crystal; space group; theory; result
C₂₂H₁₂Br₄FeO₂S₁₆; P1, #1; r2SCAN+rVV10; "average atomic basin volume of iron from Bader analysis 12.4 Å3; average atomic basin volume of hydrogen from Bader analysis 6.0 Å3; average atomic basin volume of carbon from Bader analysis 9.7 Å3; average atomic basin volume of oxygen from Bader analysis 17.3 Å3; average atomic basin volume of sulfur from Bader analysis 24.3 Å3; average atomic basin volume of bromine from Bader analysis 40.3 Å3"
SiP; C2/m; r2SCAN+rVV10; "average atomic basin volume of silicon from Bader analysis 11.4 Å3; average atomic basin volume of phosphorus from Bader analysis 30.0 Å3"